crystal & case & functional & remark & result \\
\hline
CdTe/CdSe₀.₃₇₅Te₀.₆₂₅ heterojunction, pseudomorphic on CdTe(001) & - & HSE06 + SOC & - & conduction band lineup (CdSe₀.₃₇₅Te₀.₆₂₅ measured from CdTe) -0.311 eV; valence band lineup (CdTe measured from CdSe₀.₃₇₅Te₀.₆₂₅) 0.105 eV; theoretical band gap of CdTe 1.266 eV; theoretical band gap of CdSe₀.₃₇₅Te₀.₆₂₅ 1.061 eV \\
B(101̄1)/MgBe₂N₂(0001) junction & - & r²SCAN+rVV10 & - & work of separation (WoS) 1.64 J m⁻²; shortest interatomic distance across the interface 1.61 Å; interface dipole barrier 2.80 eV \\
Te in place of N at the interface of TiN(111) on GaN(10-10) & 3.03×10¹⁴ per cm² & DFT-r2SCAN & the contact is strongly strained; a lone dopant may differ; an idealized interface; this method failed its lab check on Si and Ge & E(N site, bulk GaN) − E(main interface site) 3.82 eV; energy at the N site in the sixth atomic layer of GaN relative to the main interface site 3.52 eV; E_rel (replacing N, GaN atomic layer 3, ref. main interface site) 1.99 eV; energy of the N-site substitutional defect in the first atomic layer on the GaN side, relative to the primary interface site 0.77 eV; energy of the N-site substitutional defect in the first atomic layer on the TiN side, relative to the primary interface site 0.00 eV; E(N site, bulk TiN) − E(main interface site) 5.32 eV \\
LiI(110)/ScTaO₄(110) junction & - & r²SCAN+rVV10 & - & work of separation (WoS) 0.59 J m⁻²; shortest interatomic distance across the interface 1.87 Å; interface dipole barrier 0.45 eV \\
Bi incorporated on the As sublattice at the In₀.₅Al₀.₅As-on-In₀.₅Ga₀.₅As(001) interface & 1.44×10¹⁴ cm⁻² & DFT-r2SCAN & - & E(As site, bulk In₀.₅Ga₀.₅As) − E(main interface site) -0.01 eV; dopant energy when replacing arsenic in the seventh atomic layer on the In₀.₅Ga₀.₅As side, referenced to the principal interface site -0.01 eV; E_rel (replacing As, In₀.₅Ga₀.₅As atomic layer 3, ref. main interface site) 0.00 eV; energy of the As-site substitutional defect in the first atomic layer on the In₀.₅Ga₀.₅As side, relative to the primary interface site 0.09 eV; energy at the As site in the second atomic layer of In₀.₅Al₀.₅As relative to the main interface site 0.18 eV; E(As site, bulk In₀.₅Al₀.₅As) − E(main interface site) 0.18 eV \\
Ag₃Sn(100)/RbMnF₃(111) junction & - & r²SCAN+rVV10 & - & shortest interatomic distance across the interface 2.46 Å; interface dipole barrier -0.49 eV \\
Ge on (001) Si with Se substitution for either Ge or Si at the interface & 1.69×10¹⁴ cm⁻² & DFT-r2SCAN & - & total energy with the impurity replacing Ge in the interior of Ge minus that with it at the main interface site 0.14 eV \\
BaNb₄O₆(001)/Mo₂N(001) junction & - & r²SCAN+rVV10 & - & work of separation (WoS) 3.23 J m⁻²; shortest interatomic distance across the interface 2.10 Å; contact potential difference V_CPD -0.41 eV \\